DFT results

compound  space group  case  theory  remark  result
theta-aluminum(III) oxide  -  defect pair of a nitrogen-on-oxygen substitution and a silicon-on-aluminum substitution, in its lowest form at each charge  HSE06  the pair may not be bound; not checked against measurements  relaxation volume in charge state +2 with the Fermi level at the valence band maximum 2.6 Å3; relaxation volume in charge state +2 with the Fermi level at the conduction band minimum 17.2 Å3; dE_f/dε_∥ ((001) biaxial strain, tension positive, charge state +2, EF = E_VBM) -223 meV/%; linear coefficient of E_f(ε) for uniaxial stress in the [100] direction, ε > 0 in tension, charge state +2, εF at the VBM -134 meV/%
elemental ruthenium  P6_3/mmc, hexagonal  ordered alloy with niobium at a site fraction x = 1/16 on the ruthenium sublattice, neutral Ru15Nb cell of symmetry P-6m2, in tension along [0001], other stresses relaxed  r²SCAN  -  dilatation at 1% applied strain in tension 0.5 %; dilatation at 2.5% applied strain in tension 1.4 %; dilatation at 5% applied strain in tension 2.9 %; dilatation at 7.5% applied strain in tension 4.4 %; dilatation at 8.8% applied strain in tension 5.2 %; dilatation at 10% applied strain in tension 6.0 %
cubic Y2O3  Ia-3  Hf on Y's site next to interstitial H, charge 0, C1 symmetry  PBEsol at r²SCAN's lattice  -  mean separation of the defect's hydrogen atom from 4 neighbouring yttrium atoms 2.315 Å
W on the Ni site at the (011) twin boundary in MnP-type NiSi  -  3.01 solute atoms per nm²  PBEsol + Landauer transport  the same calculation in r2SCAN missed its lab check on pure metals' clean boundaries; may not be converged  ΔγGB (specific resistance change from the clean GB) 0.46 fΩ m²; areal resistance 2.24 fΩ m²; mean electron reflection probability 56.1 %; Landauer conductance per unit area 0.2505 ×10¹⁵ S/m²
fluorinated monoclinic HfO2(-111), with 18.3 F per nm²  -  Zr atom (bonded to 4 Cl, and to 3 F of the surface) of intact adsorbed ZrCl4, coverage 0.76 per nm²  r²SCAN on r²SCAN+rVV10 geometries  the surface is metastable, as it has a lower form; partly dissociated, with a bond stretched by over 18%  ground-state q_Bader(Zr) 2.45 e; Bader charge on Zr in the core-hole state, including the charge of the hole 2.42 e; adsorbate's uptake of Bader electrons in response to core ionisation (overstates the charge transfer) 0.18
the aqueous equilibrium [Pb(C3H4N2)(H2O)4]²⁺ + C3H4N2 ⇌ [Pb(C3H4N2)2(H2O)4]²⁺  -  ligand, in any protonation state: pyrazole  ωB97M-V/C-PCM//B3LYP-D4 with no outer waters  the same calculation in ωB97M-V/SMD missed its lab check  decadic logarithm of the complexation constant at 25 °C 2.7
adatom of F on free-standing puckered monolayer SnSe  -  -  HSE06  such sites, shapes and spins missed their lab check  net spin polarization N_↑ − N_↓ in the +1 charge state 0.0 μB; nearest-neighbor F–Sn distance in charge state +1 1.92 Å; z(F) − z(outer atomic plane), charge state q = +1 1.28 Å; QB(F) at q = +1 -0.73 e; net spin polarization N_↑ − N_↓ in the 0 charge state 1 μB; nearest-neighbor F–Sn distance in charge state 0 1.97 Å
trinickel silicide  Pm-3m, cubic  germanium-on-nickel substitution, rich limits set by the pure elements or spontaneous vacancies, ignoring other compounds  optB86b-vdW on r²SCAN geometries  not checked against measurements  Ge impurity formation energy in the Ni-rich limit, referenced to bulk Ge 0.63 eV; Ge impurity formation energy in the Si-rich limit, referenced to bulk Ge 0.03 eV
In2O3 glass  -  reaction In-O + NH3 → In-NH2 + H-O of one molecule with one In-O bond, at one 2.1 Å bond picked for a low transition state, with the attacked In bonded to 5 O, and the leaving O to 4 In at angles of 109°, 122° and 123° to the bond  PBE0-D3(BJ) on r²SCAN+rVV10 geometries  the same calculation in r2SCAN+rVV10 missed its lab check on reaction energies; a learned potential made the glass; other bonds change too; the search is unsure in glasses with a metal; includes a lasting rearrangement of the glass  reaction energy relative to the gas-phase molecule and the pristine glass (negative = exothermic) 0.41 eV
amorphous Ga-Zn-O with Ga:Zn = 1:5  -  O atom (bonded to 4 Zn; 3.00 Å from the defect) at interstitial H (charge -1; as H on metal; nearest metals Zn at 1.6 Å, Ga at 1.7 Å, Ga at 3.1 Å, Zn at 3.2 Å and Zn at 3.4 Å)  r²SCAN  not checked against measurements; a learned potential made the glass; usually not the lowest form at this charge; without the cell's charged background, about 0.2 eV higher per unit of positive charge; with the core hole its sign may differ  initial-state oxygen 1s core-electron binding energy minus its mean value in the film without defects 0.16 eV; O 1s binding energy shift without final-state effects, relative to the same atom in the absence of the defect 0.21 eV
As on Ga's site with added H near the interface of Al2O3 on As-terminated In0.5Ga0.5As(001)  -  5.5 Å into the In0.5Ga0.5As from interface 1, the upper As-terminated (001) face of In0.5Ga0.5As against Al2O3  TASK  one site in one model; the passivant doesn't stay bonded at the defect; the same calculation in HSE06 missed its lab check  Et − Ev (+1/-1), In0.5Ga0.5As 0.61 eV
oxygen vacancy near the a-HfO2/a-Al2O3 interface  -  5.0 Å into the amorphous Al2O3 from interface 1, at a site bonded to 3 Al, Fermi level at the VBM of amorphous HfO2, against O2 molecules  r²SCAN  one site in one model; not converged with the cell's size; not checked against measurements  formation energy of the defect with charge q = 0 7.05 eV
amorphous Ga-Zn-O with Ga:Zn = 1:1  -  O atom (bonded to 2 Ga and 1 Zn; 2.61 Å from the defect) at an O vacancy (charge 0; the missing O was bonded to 2 Ga and 1 Zn; nearest metals Ga at 1.2 Å, Ga at 1.7 Å, Zn at 2.7 Å, Ga at 3.1 Å and Zn at 3.3 Å)  HSE06 on r²SCAN geometries  such values missed their lab check; a learned potential made the glass  ¹⁷O quadrupolar coupling constant C_Q 4.35 MHz
indium monophosphide  -  technetium-on-indium substitution, charge 0, atom: P with 1 Tc at 2.30 Å and 3 In at 2.60 Å, 2.3 Å from the defect  r²SCAN  -  P Bader charge q (ground state) -0.68 e; P Bader charge variation ΔQ with respect to the perfect lattice 0.14 e
a-Al2O3/a-InGaZn4O7 stack  -  O atom (bonded to 3 Al at 1.74 to 1.91 Å and 1 Zn at 2.05 Å; 2.4 Å from the defect's centre; 2.1 Å into the amorphous Al2O3 from the interface) at an O vacancy (charge 0; 0.1 Å into the amorphous Al2O3 from the interface) in a stack  r²SCAN ΔSCF on HSE06 geometries  atoms' shifts narrowly missed their lab check; one small model of the interface; includes a wider rearrangement of the stack  change in the same atom's O 1s binding energy on introducing the defect -0.51 eV
F at the Σ13 (431)[-111] symmetric tilt grain boundary in fcc Cu  -  one solute atom per 0.98 nm²  RPBE  the same calculation in r2SCAN missed its lab check  segregation energy at the preferred site with respect to the substitutional position in bulk Cu (negative = exothermic) -1.13 eV
rutile SnO2  P42/mnm  Ga on Sn's site next to Ga on Sn's site, in its lowest form at each charge  HSE06  the pair may not be bound; not checked against measurements  (−/2−) defect level above the top of the valence band 1.43 eV; pressure derivative of the (-1/-2) level position above the valence-band maximum 0 meV/GPa; shift per unit pressure of the (-1/-2) trap depth measured from the conduction band edge, EC − ET 55 meV/GPa
WO3  P21/c  Er on W's site, with the pure elements as reservoirs  rev-vdW-DF2 with HSE06 band edges  the guest's 4f shell is frozen; not checked against measurements  defect formation energy at mid-gap 2.36 eV; favoured charge state with the Fermi energy at the middle of the band gap -3 e
P-doped InGaZnO4 (R3m, 11.1% of Ga sites substituted, 1.4×10²¹ cm⁻³)  -  crystal with Ga and Zn in separate layers, periodic array of neutral dopants, at the undoped r2SCAN lattice, site symmetry m, no spin-orbit coupling  LAK on r²SCAN geometries  the same calculation in HSE06 missed its lab check; another form is close in energy, and other methods may prefer it  shift of the absorption onset to higher energy on filling the rigid bands of the undoped host with as many electrons 1.854 eV; optical effective mass of the undoped host in the rigid-band approximation at the same electron concentration 0.627 m₀; ħω_p (unscreened, undoped host in the RBA, equal electron density) 2.45 eV
beta-Si3N4 (10-10) (clean surface)  -  N atom (in C6H17HfN3; bonded to 2 C and Hf, and to Si of the surface) of reacted Hf(NMe2)4 (split into C6H17HfN3 (on N and Si), H (on N) and C2H6N (on Si)), coverage 0.76 per nm²  PBEsol ΔSCF on r²SCAN+rVV10 geometries  its lab check passed, but had no case like this; other products may be lower  BE(N 1s) relative to E_vac of the surface prior to adsorption (single-line experimental calibration) 405.86 eV; EB(N 1s) − EB(substrate N 1s) 2.20 eV
La-doped polar orthorhombic HfO2 (Pca2₁) with La on 12.5% of cation sites, compensating vacancies on 3.12% of O sites, and the dopants filling adjacent cation planes normal to b in turn  -  stress-free, Hf28La4O62 cell, single domain, axis 1 the long one and 3 along the polarization as counted from fluorite  PBEsol  not checked against measurements  elastic stiffness coefficient c11 (Voigt notation) 322 GPa; elastic stiffness coefficient c22 (Voigt notation) 343 GPa; elastic stiffness coefficient c33 (Voigt notation) 349 GPa; elastic stiffness coefficient c23 (Voigt notation) 121 GPa; elastic stiffness coefficient c13 (Voigt notation) 111 GPa; elastic stiffness coefficient c12 (Voigt notation) 133 GPa
individual Sn atom on the (110) surface of W  -  -  RPBE  the same calculation in r2SCAN+rVV10 missed its lab check on barriers  ΔE_hop, easy direction 0.396 eV
β-gallium sesquioxide  C2/m, monoclinic  defect pair of an iron-on-gallium substitution and a magnesium-on-gallium substitution, charge 0, spin 2, on the Ga site with 6 O at a mean 2.00 Å and the Ga site with 6 O at a mean 2.00 Å, about C1 symmetry, nucleus: Ga with 4 O at 1.82 to 1.88 Å, 3.33 Å from the atom with the most spin  r²SCAN on HSE06 geometries  the isotropic part lacks core polarization; in a test radical the isotropic part was over 25% off the all-electron value  ⁶⁹Ga isotropic hyperfine coupling 9.93 MHz; ⁶⁹Ga anisotropic hyperfine parameter b (A∥ = a + 2b) 1.15 MHz
Ge(111) with one H on each top Ge atom  -  etch step (*Ge)3GeI + I2(g) → (*Ge)2GeI2 + *GeI (I2 breaking the Ge-Ge back bond), 1.25 nm² cell  HSE06-D3(BJ)//r²SCAN+rVV10  r2SCAN+rVV10 missed its lab check on barriers; a ligand bridges two atoms, which the equation doesn't show; a lower path may exist; other bonds change too  barrier height for the reverse reaction 0.12 eV
H3PO4-driven scission of the Ge–O bond of Ge(GeH3)2(OH)–OGeH3, a cluster model of native germanium oxide, in aqueous solution  -  3 further explicit waters, etchant at 1 mol/L, associative path  r²SCAN-D4/SMD//B3LYP-D4  this method missed its lab check  Gibbs free energy of the product complex relative to the separated reactants at 25 °C -8.8 kJ/mol
layer of SiO2 on top of Si3N4  -  Si atom (bonded to 3 N at 1.75 to 1.79 Å and 1 Si at 2.43 Å; 1.5 Å from the defect's centre; 0.5 Å into the amorphous Si3N4 from the interface) at an O vacancy (charge 0; 0.3 Å into the amorphous Si3N4 from the interface) in a stack  PBEsol ΔSCF on HSE06 geometries  atoms' shifts narrowly missed their lab check; one small model of the interface; the frozen core made Si's shifts 12% too large in test molecules  ΔEB(Si 2p) referenced to the average line position inside the a-Si3N4 layer without the defect 0.03 eV; initial-state Si 2p CLS vs. the mean line of the defect-free a-Si3N4 interior 0.16 eV; Si 2p CLS, screening part (ref. mean line inside defect-free a-Si3N4) -0.13 eV
interfacial N dangling bond backed by two Al and one Ga, with F added, in SiO2 on the polar faces of Al0.25Ga0.75N  -  1.0 Å into the Al0.25Ga0.75N from interface 2, the N face, (000-1), of Al0.25Ga0.75N against SiO2  HSE06  one site in one model  total spin magnetisation in charge state 0 0.00 μB; F–N bond length, the shortest bond of the F atom, in charge state 0 1.443 Å; IAO partial charge on F (charge state 0) -0.19 e
bulk InAs (F-43m) in which 3.12% of the indium sites are occupied by hafnium (impurity density 5.6×10²⁰ cm⁻³)  -  periodic array of neutral dopants, at the undoped r2SCAN+rVV10 lattice, no spin-orbit coupling  TASK on r²SCAN geometries  not checked against measurements; the band is ill-defined, so it's taken as rigid; the sampled k-points may miss some valleys; dopant states pin the Fermi level, so the carrier count is an estimate  EF − E_CBM 0.922 eV
reaction ReCl5(g) + SiH4(g) → Re(SiH3)Cl4(g) + HCl(g)  -  -  ωB97X-D3(BJ)  -  Re-Si bond length in the first product (bond formed by the reaction) 2.48 Å; Mayer bond order (MBO) of the newly formed Re–Si bond in the first product 0.94; Hirshfeld partial charge on the Re atom of the first product 0.35 e; new H–Cl bond length in the second product 1.28 Å; Mayer's bond order for the new hydrogen-chlorine bond in the second-listed product 0.99
4H-SiC (P63mc) doped with 3.8×10²⁰ cm⁻³ Al (0.781% of the C sublattice)  -  periodic array of neutral dopants, site beside 4 Si (quasi-cubic), at the undoped r2SCAN lattice, site symmetry 3m, no spin-orbit coupling  TASK on r²SCAN geometries  not checked against measurements; another form is close in energy, and other methods may prefer it  band velocity relative to the undoped band's, corrected for the dopant array's band folding, valence band, at the level one hole per dopant would reach 0.98; surviving spectral weight of the unfolded band (VB, at the energy for 1 hole/dopant) 85 %; Al site projection of the valence band at the Fermi level of one hole per dopant 0.1 %; valence-band character on the replaced host atom in the undoped crystal at the one-hole-per-dopant Fermi level 0.6 %
Si-Ge bond breaking by H2O in the water-solvated Si(GeH3)(OH)2-GeH3 cluster model of SiGe  -  6 further explicit waters, in pure water, associative path  LC-ωPBE-D3(BJ)/SMD//B3LYP-D4  this method missed its lab check; in ωB97M-V/SMD it lies below a neighboring minimum, so is no barrier from that side  TS3 free energy referenced to the free reactants (H transfer, 25 °C) 49.8 kJ/mol
bare Ta(110)  -  ordered monolayer of the amine C4H11N (R-NH2 → RNH2*, R = butyl), 3.72 molecules per nm², 2 per cell  r²SCAN+rVV10 on rev-vdW-DF2 geometries  not checked against measurements  reaction energy per molecule relative to the uncoated surface and gas-phase molecules (negative = favorable) -1.38 eV; work function Φ of the uncoated substrate 5.01 eV